Task: estimate the r²SCAN+SOC result for electrons in β-MoO3 in P21/c.
Answer: thermopower S with 1e+18 carriers/cm³ at room temperature -618 μV/K, thermopower S with 1e+19 carriers/cm³ at room temperature -421 μV/K, thermopower S with 1e+20 carriers/cm³ at room temperature -233 μV/K and thermopower S with 1e+21 carriers/cm³ at room temperature -63 μV/K

Task: estimate the DFT (r2SCAN) result for cubic Bi5Y3O12 in I-43m.
Answer: highest polar LO phonon frequency 654 cm⁻¹

Task: estimate the DFT (r2SCAN) result for bcc Fe in Im-3m (at 300 K).
Answer: percentage ratio of third-order to harmonic forces under classical thermal sampling 12, 4ph percentage of the scattering rate of heat-carrying modes 18 and off-diagonal contribution to lattice thermal conductivity in percent 0.00

Task: estimate the r²SCAN+rVV10 result for orthorhombic Sc2BaTe4 in Pnma (remark: without LO-TO splitting).
Answer: highest Γ-point phonon frequency 245 cm⁻¹

Q: What does DFT (r2SCAN) give for ScNi3Ga2 in P63/mmc?
A: The closest Ni–Ga contact distance is 2.39 Å and the closest Sc–Ni contact distance is 2.71 Å.

Task: estimate the DFT (r2SCAN) result for Cd4Te3Se in Pmm2.
Answer: Se rms vibrational amplitude per axis at 0 K 4.7 pm, Se rms vibrational amplitude per axis at room temperature 13.5 pm, Cd rms vibrational amplitude per axis at 0 K 4.9 pm, Cd rms vibrational amplitude per axis at room temperature 16.0 pm, Te rms vibrational amplitude per axis at 0 K 4.3 pm and Te rms vibrational amplitude per axis at room temperature 13.9 pm

Task: estimate the DFT (r2SCAN) result for defect chalcopyrite CdIn2Te4 in I-4 (remark: signs depend on the cell's orientation).
Answer: SHG tensor component d14 93.7 pm/V and SHG tensor component d31 -16.1 pm/V

Q: What does r²SCAN and r²SCAN+rVV10 give for monoclinic GaBiTe in Cm (remark: signs depend on the cell's orientation)?
A: The r53 is 1.33 pm/V, the r42 is 1.30 pm/V, the r21 is -0.82 pm/V and the r33 is 0.32 pm/V.

Task: estimate the HSE06+SOC result for holes in the valence band of trigonal TiGa5Y3O14 in P321.
Answer: largest ratio of power factor to scattering time at room temperature 9.2 ×10¹⁰ W/(m K² s), largest ratio of power factor to scattering time at 600 K 15 ×10¹⁰ W/(m K² s) and largest ratio of power factor to scattering time at 900 K 19 ×10¹⁰ W/(m K² s)

Q: What does DFT (r2SCAN) give for monoclinic NbP2 in C2/m?
A: The root-mean-square displacement of niobium atoms along a at 298 K is 0.050 Å, the root-mean-square displacement of niobium atoms along b at 298 K is 0.051 Å, the rms displacement of Nb along c at 298 K is 0.052 Å, the root-mean-square displacement of phosphorus atoms along a at 298 K is 0.063 Å, the root-mean-square displacement of phosphorus atoms along b at 298 K is 0.069 Å and the rms displacement of P along c at 298 K is 0.064 Å.

Q: What does HSE06+SOC give for electrons in LiAlSiO4·H2O in Pna21?
A: The thermopower S with 1e+18 carriers/cm³ at room temperature is -407 μV/K, the thermopower S with 1e+19 carriers/cm³ at room temperature is -216 μV/K and the thermopower S with 1e+20 carriers/cm³ at room temperature is -70 μV/K.

Task: estimate the r²SCAN+rVV10 result for vacancy-ordered double perovskite SnCs2Cl6 in Fm-3m.
Answer: centroid of the Cs-projected phonon DOS 57 cm⁻¹, centroid of the Sn-projected phonon DOS 158 cm⁻¹ and centroid of the Cl-projected phonon DOS 166 cm⁻¹

Q: What does DFT (r2SCAN) give for Be2GeSiP4 in I-4?
A: The rms displacement of Be along c at 298 K is 0.085 Å, the Be RMS displacement ⊥ c at 298 K is 0.085 Å, the rms displacement of Ge along c at 298 K is 0.071 Å, the Ge RMS displacement ⊥ c at 298 K is 0.071 Å, the rms displacement of Si along c at 298 K is 0.071 Å and the Si RMS displacement ⊥ c at 298 K is 0.072 Å.

Q: What does r²SCAN+U give for monoclinic CoBaSbO5 in C2/c (remark: has imaginary modes; without LO-TO splitting)?
A: The highest Γ-point phonon frequency is 793 cm⁻¹.

Task: estimate the DFT (r2SCAN) result for orthorhombic SrSiO3 in Pna21.
Answer: maximum phonon wavenumber 1084 cm⁻¹, highest LO phonon frequency at Γ 1084 cm⁻¹, average phonon frequency ⟨ω⟩ 434 cm⁻¹, Debye temperature from the mean phonon frequency 832 K, largest phonon DOS gap 147 cm⁻¹ and zero-point vibrational energy (ZPVE) 80.6 meV per atom

Task: estimate the r²SCAN+rVV10 result for tetragonal In2BaSe4 in I422.
Answer: average on-site force constant of Ba 54 N/m, average on-site force constant of In 146 N/m and average on-site force constant of Se 99 N/m

Task: estimate the r²SCAN+U result for monoclinic PtMnSbO6 in C2/c (at 600 K).
Answer: percentage ratio of third-order to harmonic forces under classical thermal sampling 19, 4ph percentage of the scattering rate of heat-carrying modes 7 and off-diagonal contribution to lattice thermal conductivity in percent 9

Task: estimate the r²SCAN+rVV10 result for Cd2TeSe in R3m (at 300 K).
Answer: phonon frequency below which 50% of the heat is carried for a grain size of 100 nm 34 cm⁻¹ and phonon frequency below which 90% of the heat is carried for a grain size of 100 nm 89 cm⁻¹

Q: What does r²SCAN+SOC give for holes in the valence band of tetragonal CaC4O4 in I41/amd?
A: The largest ratio of power factor to scattering time at room temperature is 20 ×10¹⁰ W/(m K² s), the largest ratio of power factor to scattering time at 600 K is 20 ×10¹⁰ W/(m K² s) and the largest ratio of power factor to scattering time at 900 K is 17 ×10¹⁰ W/(m K² s).

Q: What does r²SCAN and r²SCAN+rVV10 give for Ba2Sr2As2O in I4/mmm?
A: The highest polar LO phonon frequency is 362 cm⁻¹.

Task: estimate the DFT (r2SCAN) result for hexagonal Ir2Mg4GeSi in P-6m2.
Answer: resistivity temperature coefficient α at room temperature 0.38 % per K, volume resistivity at 77 K 1.5 μΩ cm, 300 K resistivity of a 8 nm line along the most conductive of the three axes 16 μΩ cm, current-weighted carrier mean free path ℓ (300 K) 18 nm, Drude scattering time τ at room temperature 18 fs and electronic heat conductivity λe at room temperature by the Wiedemann–Franz–Lorenz law 70 W/(m·K)

Task: estimate the DFT (r2SCAN) result for orthorhombic MoZnBa2N4 in Pmmn.
Answer: low-frequency dielectric constant 16

Task: estimate the DFT (r2SCAN) result for orthorhombic SrGeOS2 in P212121.
Answer: highest electromechanical coupling k² in the thickness-shear mode 0.9 %, maximum e31,f 0.16 C/m2 and maximum energy harvesting figure of merit 0.35 GPa

Task: estimate the DFT (r2SCAN) result for rhombohedral Pt4PdS8 in R-3m (at 600 K) (remark: metallic, and in good metals electrons carry most of the heat; the lattice part leaves out scattering by electrons, so may be too high).
Answer: lattice contribution to the thermal conductivity parallel to a 1.7 W/(m·K), b-axis lattice thermal conductivity 1.7 W/(m·K) and κ_lat (c axis) 0.35 W/(m·K)